Calculated properties

When the (S(C) + C(i)) complex in 4H-SiC in P6_3mc (4H polytype, charge +1, spin 1/2, on the hexagonal site of C, about C1 symmetry, nucleus: Si with 4 C at 1.73 to 1.89 Å, 1.73 Å from the atom with the most spin) is calculated with hybrid DFT (HSE06) (remark: the isotropic part lacks core polarization), the isotropic ²⁹Si hyperfine coupling a is 27.3 MHz and the axial ²⁹Si hyperfine coupling b (A∥ = a + 2b) is 1.23 MHz.
When Ru at the coincidence interface of Cu(111) with Ta-terminated rock-salt TaN(111) (one solute atom per 0.72 nm², matched at 13:9 surface cells, rotated by 13.9°, TaN strained by -2.3% and -2.3%) is calculated with DFT (PBEsol) (remark: the same calculation in r2SCAN missed its lab check; an idealized interface, with no sites tried inside the TaN; the partner has distorted; the conductor would break within itself first), the Rice-Wang change in the work of separation per solute atom (negative if embrittling) (solute on the Cu fracture surface) is 0.88 eV.
We ran DFT (PBEsol) on perovskite CaTiO3 with 1 Sr for Ca and 1 Zr for Ti in 8 formula units (one quasi-random cell, stress-free, space group P1, pseudocubic axes a ≤ b ≤ c) (remark: the same calculation in r2SCAN+rVV10 missed its lab check; the perovskite cell's tilts and polarity may come from its cation order; the cell is polar, so this may be a frozen ferroelectric's response) and found that its soft-mode frequency along a is 81 cm-1, its soft-mode frequency along b is 88 cm-1, its soft-mode frequency along c is 81 cm-1, its soft-mode share of the ionic permittivity along a is 0.12, its soft-mode share of the ionic permittivity along b is 0.12 and its soft-mode share of the ionic permittivity along c is 0.15.
When the (Hf(Si) + Hf(Si)) complex in alpha-quartz SiO2 (most favourable atomic arrangement for each defect charge) is calculated with DD-r2SCAN (remark: the supercell may bias an open shell's anisotropy; not checked against measurements), the lowest principal value of the elastic dipole (positive if it expands the crystal) (charge -1, Fermi level at the valence band top) is 4.9 eV, the middle principal value of the elastic dipole (positive if it expands the crystal) (charge -1, Fermi level at the valence band top) is 10.9 eV and the highest principal value of the elastic dipole (positive if it expands the crystal) (charge -1, Fermi level at the valence band top) is 17.8 eV.
When the (B(Al) + V(N)) complex in wurtzite AlN (N↑ − N↓ equivalent to 1 μB at q = 0 and 0 μB at q = -1) is calculated with DD-r2SCAN (remark: a lower electronic state was found; such values missed their lab check), the relaxation energy (charge 0, from the geometry of charge -1) is 1.81 eV and the relaxation energy (charge -1, from the geometry of charge 0) is 1.50 eV.
We ran r2SCAN with semicore states on an O atom (bonded to 3 In and 1 Ga at 1.91 to 2.39 Å) in amorphous In-Ga-Zn oxide (In:Ga:Zn = 2:3:1) (defect-free, quenched sample 5) (remark: such values missed their lab check; a learned potential made the glass; the sign means little, as η is near 1) and found that its quadrupole coupling C_Q of ¹⁷O is 3.96 MHz.
When the (Mn(Ga) + S(N)) complex in wurtzite GaN (Q = 0, S = 5/2, point group ~Cs) is calculated with hybrid DFT (HSE06), the net spin on all the Ga atoms is 0.12 electrons, the net spin on all the Mn atoms is 4.51 electrons, the net spin on all the N atoms is 0.29 electrons and the net spin on all the S atoms is 0.07 electrons.
When Ir(In) in bixbyite In2O3 (charge +3, spin 3/2, on the In site with 6 O at a mean 2.18 Å, about S6 symmetry, nucleus: In with 6 O at 2.16 to 2.24 Å, 5.08 Å from the atom with the most spin, mean of 6 alike) is calculated with hybrid DFT (HSE06), the quadrupole coupling eQVzz/h of ¹¹⁵In is 158 MHz, the field-gradient asymmetry η is 0.30 and the net spin on the atom (in its Voronoi cell) is 0.000 electrons.